Task: estimate the transition-state theory on rev-vdW-DF2//r2SCAN+rVV10 (no better than guessing on published processes) result for the initial uptake of (1-ethyl-1,4-cyclohexadiene)(ethylbenzene)ruthenium after the inhibitor 3-hexyne (100 Pa; a layer with a one-molecule gap in each cell wherever it stays) on bare TiN(100) versus amorphous SiO2 with 4.1 OH per nm² (precursor at 10 Pa) (remark: this method missed its lab check on sticking probabilities; first steps on ideal surfaces, not a film's selectivity; one patch of a glass that a learned potential made; the limits are for a further step that takes 1 s or no time; the reference surface relaxed to a lower form; the slab has a lower form; this approach missed its lab check on selectivity; uptake on SiO2 is rough; uptake on TiN(100) is rough).
Answer: lower limit of log10 of the uptake rate on TiN(100) over that on SiO2 (150 °C) -10.2, lower limit of log10 of the uptake rate on TiN(100) over that on SiO2 (250 °C) -8.2, lower limit of log10 of the uptake rate on TiN(100) over that on SiO2 (350 °C) -15.7, upper limit of log10 of the uptake rate on TiN(100) over that on SiO2 (150 °C) -4.1, upper limit of log10 of the uptake rate on TiN(100) over that on SiO2 (250 °C) -0.4 and upper limit of log10 of the uptake rate on TiN(100) over that on SiO2 (350 °C) -8.5